## orthorhombic CsYbGeTe3 in #63
r²SCAN+rVV10 results
magnetization: 0.016 T
spin polarization P at the Fermi energy: -81 %

## rhombohedral Mn4Co8Ga3Si in #166
DFT-r2SCAN results
magnetization: 1.15 T
spin polarization P at the Fermi energy: 48 %

## Eu3Pd2 in R-3
DFT-r2SCAN results
magnetization: 1.83 T
spin polarization P at the Fermi energy: 36 %

## γ′-Ni3Ga
DFT-r2SCAN results
magnetization: 0.25 T
spin polarization P at the Fermi energy: -59 %
lab value: Ni3Ga (Pm-3m): saturation moment per atom = 0.122 μB (doped with 1 at.% Fe; printed per Fe atom, magnetization)

## trigonal PbInPuCl6 in #163
r²SCAN+U results
magnetization: 0.19 T

## tetragonal TlCuCoCl4 in #82
r²SCAN+U+rVV10 results
magnetization: 0.19 T

## Na3Mn3USe8 in R-3m
DFT-r2SCAN results
magnetization: 0.46 T
spin polarization P at the Fermi energy: 100 %

## orthorhombic V5Fe6Ga in #71
DFT-r2SCAN results
magnetization: 0.47 T
spin polarization P at the Fermi energy: -13 %

## MgTa5Ru6 in Immm
DFT-r2SCAN results
magnetization: 0.051 T
spin polarization P at the Fermi energy: 40 %

## monoclinic Cs5Ce2F12 in #12
r²SCAN+U results
magnetization: 0.028 T
spin polarization P at the Fermi energy: 100 %

## monoclinic CeB4O6(OH)2Cl in #9
r²SCAN+U results
magnetization: 0.068 T

## Rb4Y3PuO8 in R-3m
DFT-r2SCAN results
magnetization: 0.21 T